DFT (r2SCAN) gives the (101) surface of Na2BiNbO6 (P21/c) a specific surface energy of 0.79 J/m2. DFT (r2SCAN) gives the (001) facet of GeSi₂Sn (I2₁2₁2₁, No. 24) (remark: may be polar) a specific surface energy of 1.04 J/m2.